At the r2SCAN level, BaCu2F8 (I422, No. 97) shows an electrons per atom (filled shells, Ba 5p) of 5.9, a band centre from the valence band top (filled shells, Ba 5p) of -8.79 eV, an electrons per atom (filled shells, Cu 3d) of 8.8, a band centre from the valence band top (filled shells, Cu 3d) of -2.06 eV, an electrons per atom (filled shells, F 2p) of 5.6 and a band centre from the valence band top (filled shells, F 2p) of -1.98 eV.
At the r2SCAN+U level, F6TiV (Fm-3m, No. 225) shows an electrons per atom (filled shells, Ti 3d) of 1.7, a band centre from the valence band top (filled shells, Ti 3d) of -6.72 eV, an electrons per atom (filled shells, V 3d) of 3.2, a band centre from the valence band top (filled shells, V 3d) of -1.17 eV, an electrons per atom (filled shells, F 2p) of 5.6 and a band centre from the valence band top (filled shells, F 2p) of -6.24 eV.
According to r2SCAN, F6SrTc (R-3, No. 148) has an electrons per atom (filled shells, Tc 4d) of 4.5, a band centre from the valence band top (filled shells, Tc 4d) of -3.25 eV, an electrons per atom (filled shells, F 2p) of 5.6 and a band centre from the valence band top (filled shells, F 2p) of -4.06 eV.
According to r2SCAN+rVV10, Sr6SbAs2P (P21/c) has an electrons per atom (filled shells, As 4p) of 4.9, a band centre from the valence band top (filled shells, As 4p) of -0.72 eV, an electrons per atom (filled shells, P 3p) of 5.0 and a band centre from the valence band top (filled shells, P 3p) of -1.03 eV.
At the r2SCAN+rVV10 level, Ba3Cu2Zn2Sb4 (P-3m1) shows an electrons per atom (filled shells, Sb 5s) of 1.8, a band centre from the Fermi level (filled shells, Sb 5s) of -9.55 eV, an electrons per atom (filled shells, Sb 5p) of 4.7 and a band centre from the Fermi level (filled shells, Sb 5p) of -2.62 eV.
According to r2SCAN, CaCuLaS3 (Pnma, No. 62) has an electrons per atom (filled shells, La 5d) of 1.8, an electrons per atom (filled shells, La 4f) of 0.2, a band centre from the valence band top (filled shells, La 4f) of -1.65 eV, an electrons per atom (filled shells, Cu 3d) of 9.7, a band centre from the valence band top (filled shells, Cu 3d) of -1.73 eV and an electrons per atom (filled shells, S 3p) of 5.0.
At the r2SCAN+rVV10 level, Rb4AuH2F (P2/m) shows an electrons per atom (filled shells, F 2p) of 5.8 and a band centre from the valence band top (filled shells, F 2p) of -3.06 eV.
According to r2SCAN+rVV10, C18H14N4O3 (P-1, No. 2) has an electrons per atom (filled shells, C 2p) of 2.6, a band centre from the valence band top (filled shells, C 2p) of -5.09 eV, an electrons per atom (filled shells, H 1s) of 0.6, a band centre from the valence band top (filled shells, H 1s) of -6.32 eV, an electrons per atom (filled shells, O 2p) of 4.5 and a band centre from the valence band top (filled shells, O 2p) of -4.16 eV.
At the r2SCAN+rVV10 level, At4InTl3 (I4/mmm, No. 139) shows an electrons per atom (filled shells, In 5p) of 1.0, a band centre from the valence band top (filled shells, In 5p) of -3.48 eV, an electrons per atom (filled shells, At 6p) of 5.1 and a band centre from the valence band top (filled shells, At 6p) of -2.37 eV.
According to r2SCAN, Ge4Hf4Ni (C2/m, No. 12) has an electrons per atom (filled shells, Ge 4p) of 3.0 and a band centre from the Fermi level (filled shells, Ge 4p) of -3.96 eV.
At the r2SCAN+U level, I8NaPu2Rb (P2/m, No. 10) shows an electrons per atom (filled shells, Rb 4p) of 6.0, a band centre from the valence band top (filled shells, Rb 4p) of -9.90 eV, an electrons per atom (filled shells, Pu 6d) of 1.9, an electrons per atom (filled shells, Pu 5f) of 5.3, a band centre from the valence band top (filled shells, Pu 5f) of -0.98 eV and an electrons per atom (filled shells, I 5p) of 5.3.
At the r2SCAN+rVV10 level, C5H12N8O8 (I-4, No. 82) shows an electrons per atom (filled shells, C 2p) of 2.9, a band centre from the valence band top (filled shells, C 2p) of -4.74 eV, an electrons per atom (filled shells, H 1s) of 0.6, a band centre from the valence band top (filled shells, H 1s) of -5.64 eV, an electrons per atom (filled shells, O 2p) of 4.4 and a band centre from the valence band top (filled shells, O 2p) of -2.70 eV.
According to r2SCAN+U, Ba8CoNb6O24 (P-3m1, No. 164) has an electrons per atom (filled shells, Ba 5p) of 5.9, a band centre from the valence band top (filled shells, Ba 5p) of -10.75 eV, an electrons per atom (filled shells, Co 3d) of 7.2, a band centre from the valence band top (filled shells, Co 3d) of -2.53 eV, an electrons per atom (filled shells, Nb 4d) of 2.6 and a band centre from the valence band top (filled shells, Nb 4d) of -3.71 eV.
At the r2SCAN+U level, dicesium plutonyl tetrachloride (Cs2PuO2Cl4) (C2/m, No. 12) shows an electrons per atom (filled shells, O 2p) of 4.1, a band centre from the valence band top (filled shells, O 2p) of -3.31 eV, an electrons per atom (filled shells, Cl 3p) of 5.5 and a band centre from the valence band top (filled shells, Cl 3p) of -0.98 eV.
According to r2SCAN, ClEuH2O2 (P2_1/m, No. 11) has an electrons per atom (filled shells, H 1s) of 0.3, a band centre from the valence band top (filled shells, H 1s) of -5.40 eV, an electrons per atom (filled shells, Cl 3p) of 5.5 and a band centre from the valence band top (filled shells, Cl 3p) of -1.46 eV.
According to r2SCAN, FMgNa2O4P (Pbcn, No. 60) has an electrons per atom (filled shells, P 3p) of 1.1, a band centre from the valence band top (filled shells, P 3p) of -4.58 eV, an electrons per atom (filled shells, O 2p) of 5.2, a band centre from the valence band top (filled shells, O 2p) of -2.32 eV, an electrons per atom (filled shells, F 2p) of 5.8 and a band centre from the valence band top (filled shells, F 2p) of -3.09 eV.
According to r2SCAN+rVV10, Sr3Sc2HfAs6 (C2/m) has an electrons per atom (filled shells, Sc 3d) of 1.7, an electrons per atom (filled shells, Hf 5d) of 2.7, an electrons per atom (filled shells, As 4s) of 1.7, a band centre from the Fermi level (filled shells, As 4s) of -9.71 eV, an electrons per atom (filled shells, As 4p) of 4.3 and a band centre from the Fermi level (filled shells, As 4p) of -1.59 eV.
At the r2SCAN level, AgLaOTe (P4/nmm, No. 129) shows an electrons per atom (filled shells, Ag 4d) of 9.9, a band centre from the valence band top (filled shells, Ag 4d) of -4.24 eV, an electrons per atom (filled shells, La 5d) of 1.3, a band centre from the valence band top (filled shells, La 5d) of -3.81 eV, an electrons per atom (filled shells, La 4f) of 0.2 and a band centre from the valence band top (filled shells, La 4f) of -2.90 eV.
According to r2SCAN, BaSiSr (P4/nmm, No. 129) has an electrons per atom (filled shells, Ba 5p) of 6.0, a band centre from the valence band top (filled shells, Ba 5p) of -14.27 eV, an electrons per atom (filled shells, Si 3p) of 4.3 and a band centre from the valence band top (filled shells, Si 3p) of -0.99 eV.
At the r2SCAN+U level, Cl6Na2TlU (R3, No. 146) shows an electrons per atom (filled shells, Cl 3p) of 5.5 and a band centre from the valence band top (filled shells, Cl 3p) of -3.97 eV.
At the r2SCAN level, AmBiO8V2 (I-4m2, No. 119) shows an electrons per atom (filled shells, Am 5f) of 6.1, a band centre from the valence band top (filled shells, Am 5f) of -0.60 eV, an electrons per atom (filled shells, V 3d) of 2.9, a band centre from the valence band top (filled shells, V 3d) of -4.91 eV, an electrons per atom (filled shells, O 2p) of 4.8 and a band centre from the valence band top (filled shells, O 2p) of -3.95 eV.
At the r2SCAN level, Au2SbY (R3m, No. 160) shows an electrons per atom (filled shells, Sb 5p) of 3.8 and a band centre from the Fermi level (filled shells, Sb 5p) of -3.20 eV.
According to r2SCAN, Al2Cu2PdPtZr2 (P-4m2, No. 115) has an electrons per atom (filled shells, Cu 3d) of 9.7, a band centre from the Fermi level (filled shells, Cu 3d) of -3.23 eV, an electrons per atom (filled shells, Al 3p) of 2.6 and a band centre from the Fermi level (filled shells, Al 3p) of -3.18 eV.
At the r2SCAN level, CaMg2Zn (Cmcm) shows an electrons per atom (filled shells, Zn 3d) of 10 and a band centre from the Fermi level (filled shells, Zn 3d) of -7.27 eV.